First-principles data

- lithium cadmium uranium selenide (Li$_2$CdUSe$_4$) (space group P2/m): r2SCAN selenium 4p band centre (filled states only, valence band top at zero) -2.74 eV
- lanthanum telluride (LaTe$_2$) (space group Immm): r2SCAN+rVV10 tellurium 5p band centre (filled states only, valence band top at zero) -2.02 eV
- cesium actinium tin selenide (CsAcSnSe$_3$) (space group P2$_1$/m): r2SCAN+rVV10 tin 5s band centre (filled states only, valence band top at zero) -5.89 eV, electron occupation of the 5p subshell per tin atom 2.0, electron occupation of the 4p subshell per selenium atom 4.7, selenium 4p band centre (filled states only, valence band top at zero) -1.83 eV
- CsPuSnSe3 (space group P21/m): r2SCAN+rVV10 tin 5s band centre (filled states only, valence band top at zero) -6.62 eV, electron occupation of the 5p subshell per tin atom 2.0, electron occupation of the 4p subshell per selenium atom 4.6, selenium 4p band centre (filled states only, valence band top at zero) -2.73 eV
- rubidium neptunium tin telluride (RbNpSnTe$_3$) (space group P2$_1$/m): r2SCAN+rVV10 tin 5s band centre (filled states only, valence band top at zero) -6.85 eV, electron occupation of the 5p subshell per tin atom 2.2, electron occupation of the 5s subshell per tellurium atom 1.7, tellurium 5s band centre (filled states only, valence band top at zero) -10.98 eV, electron occupation of the 5p subshell per tellurium atom 4.5, tellurium 5p band centre (filled states only, valence band top at zero) -2.42 eV
- barium yttrium manganese sulfide (Ba$_2$YMnS$_5$) (space group Cmc2$_1$): r2SCAN+rVV10 sulfur 3p band centre (filled states only, valence band top at zero) -2.01 eV
- calcium gold tin sulfide (CaAu$_2$SnS$_4$) (space group I222): r2SCAN+rVV10 sulfur 3p band centre (filled states only, valence band top at zero) -3.12 eV
- sodium cadmium indium chloride (Na$_3$CdIn$_3$Cl$_8$) (space group R$\bar{3}$m): r2SCAN+rVV10 chlorine 3p band centre (filled states only, valence band top at zero) -2.47 eV
- strontium lutetium copper selenide (SrLuCuSe$_3$) (space group Cmcm): r2SCAN selenium 4p band centre (filled states only, valence band top at zero) -2.96 eV
- TlIBr (space group I4/mmm): r2SCAN+rVV10 bromine 4p band centre (filled states only, valence band top at zero) -1.61 eV
- gallium telluride (Ga$_2$Te$_5$) (space group C2/m): r2SCAN+rVV10 tellurium 5p band centre (filled states only, valence band top at zero) -2.64 eV
- ordered Cs$_{0.5}$Na$_{0.5}$InI$_2$ (space group P2/m): r2SCAN+rVV10 iodine 5p band centre (filled states only, valence band top at zero) -2.18 eV